MnTiO4 [P21/c], (010) surface, ending in 2 O over MnTi, from the bulk band edges by HSE06 -> E_vac − E_CBM 6.19 eV
(10-10)-oriented KNaTeO3·3H2O surface [P31c, No. 159], outermost layer half a layer of Te2O2, subsurface H, from the bulk band edges by HSE06 -> E_vac − E_CBM 1.16 eV
(0001)-oriented BiSiSe3 surface [R-3, No. 148], outermost layer 3 Se, subsurface Si, from the bulk band edges by r2SCAN+rVV10 -> E_vac − E_CBM 4.36 eV
(0 0 1)-oriented C2H8Cl2CuN4 surface [C2/c, No. 15], outermost layer NCl, subsurface Cu, from the bulk band edges by HSE06 -> E_vac − E_CBM 4.16 eV
(0 0 1)-oriented C18H12CuKN2O2 surface [P-1, No. 2], outermost layer H (out of CH), subsurface H, H (out of CH), C, C, C, C (out of CH), 2 H, C, C (out of CH) and CH, from the bulk band edges by r2SCAN+rVV10 -> E_vac − E_CBM 2.46 eV
(1 1 0)-oriented RuSi2 surface [Cmce, No. 64], outermost layer Si, subsurface Si and Si, from the bulk band edges by HSE06 -> E_vac − E_CBM 3.65 eV
chalcopyrite AgInS2 [I-42d], (102) surface, ending in AgInS2 over AgInS2, from the bulk band edges by HSE06 -> E_vac − E_CBM 4.92 eV
LaPO4 [P6222], (10-10) surface, ending in 2 O over 2 O and La2P2, from the bulk band edges by r2SCAN -> E_vac − E_CBM 2.02 eV
(0 0 1)-oriented Ca3Ga2O6 surface [I4/mmm, No. 139], outermost layer O, subsurface Ca, from the bulk band edges by HSE06 -> E_vac − E_CBM 2.33 eV
C6H5Br3Se [C2/c], (010) surface, ending in half a plane of Br over 2 Se, from the bulk band edges by HSE06 -> E_vac − E_CBM 4.59 eV
(0 0 1)-oriented Ba3ScBi3 surface [P2_1/c, No. 14], outermost layer Ba, subsurface Bi, from the bulk band edges by r2SCAN+rVV10 -> E_vac − E_CBM 1.91 eV
(2 1 0)-oriented B1 KH surface, outermost layer half a layer of KH, subsurface KH, from the bulk band edges by r2SCAN -> E_vac − E_CBM 0.24 eV
(10-10)-oriented Dy3CoGaSe7 surface [P6_3, No. 173], outermost layer half a layer of Co, subsurface Se, Se, Se, Dy, Dy, Se, GaSe, Dy, Se, Se, Se, Se, Dy, GaSe, Se, Dy, Dy, Se, Se, Se and 2 Co, from the bulk band edges by r2SCAN (remark: 4f levels left out) -> E_vac − E_CBM 4.85 eV
(1 0 0)-oriented monoclinic CsHSO4 surface, outermost layer O, subsurface O and Cs, from the bulk band edges by r2SCAN -> E_vac − E_CBM 0.98 eV
(1 0 0)-oriented β-FeSO4 surface, outermost layer O, subsurface S and 3 O, from the bulk band edges by HSE06 -> E_vac − E_CBM 4.50 eV
(1 0 0)-oriented AgV3O8 surface [P2_1/m, No. 11], outermost layer O, subsurface O and VO, from the bulk band edges by HSE06 -> E_vac − E_CBM 5.76 eV
(1 1 -1)-oriented Ba2LaTaO6 surface [C2/m, No. 12], outermost layer O, subsurface LaTaO2, from the bulk band edges by HSE06 -> E_vac − E_CBM 0.79 eV
(-2 1 2)-oriented CoAuF6 surface [P-1, No. 2], outermost layer half a layer of F, subsurface half a layer of F and F, from the bulk band edges by r2SCAN+U+rVV10 -> E_vac − E_CBM 7.69 eV
(0 1 1)-oriented K3AsS4 surface [Pnma, No. 62], outermost layer half a layer of S, subsurface S, from the bulk band edges by HSE06 -> E_vac − E_CBM 2.91 eV
(1 1 0)-oriented GaAl3As4 surface [P-43m, No. 215], outermost layer Al2As2, subsurface GaAlAs2, from the bulk band edges by r2SCAN -> E_vac − E_CBM 3.95 eV
SbOF3 [P-1], (001) surface, ending in F over F and SbF, from the bulk band edges by HSE06 -> E_vac − E_CBM 6.33 eV
(10-12)-oriented BaAgP surface [P6_3/mmc, No. 194], outermost layer AgP, subsurface 2 Ba, from the bulk band edges by HSE06 -> E_vac − E_CBM 2.24 eV
(1 0 0)-oriented VP2O7 surface [Fdd2, No. 43], outermost layer O, subsurface P, from the bulk band edges by HSE06 -> E_vac − E_CBM 5.02 eV
(0 0 1)-oriented MgB2S4O16 surface [C2/c, No. 15], outermost layer O, subsurface SO, from the bulk band edges by r2SCAN -> E_vac − E_CBM 2.47 eV
MgCdGe2As4 [I-4], (101) surface, ending in half a plane of As over Cd, from the bulk band edges by HSE06 -> E_vac − E_CBM 3.77 eV
delafossite CuScO2 [R-3m], (01-15) surface, ending in half a plane of Cu over ScO2, from the bulk band edges by HSE06 -> E_vac − E_CBM 1.56 eV
CaZrGeO5 [P-1], (100) surface, ending in GeO over O, from the bulk band edges by HSE06 -> E_vac − E_CBM 4.11 eV
(10-14)-oriented ilmenite-type NiTiO3 surface, outermost layer O, subsurface 2 O, from the bulk band edges by r2SCAN+U -> E_vac − E_CBM 3.89 eV
(0 1 0)-oriented Mg2CdO3 surface [Cc, No. 9], outermost layer MgCdO, subsurface O, from the bulk band edges by r2SCAN -> E_vac − E_CBM 3.69 eV
(11-20)-oriented CdZnTe2 surface [P3m1, No. 156], outermost layer CdZnTe2, subsurface CdZnTe2, from the bulk band edges by HSE06 -> E_vac − E_CBM 3.82 eV
(0 0 1)-oriented Y3WO7 surface [C222_1, No. 20], outermost layer 2 O, subsurface YW, from the bulk band edges by HSE06 -> E_vac − E_CBM 3.04 eV
(2 0 1)-oriented bilayer Ruddlesden–Popper La3Ni2O7 surface [Cmcm, No. 63], outermost layer Ni, subsurface La and 2 O, from the bulk band edges by r2SCAN -> E_vac − E_CBM 3.20 eV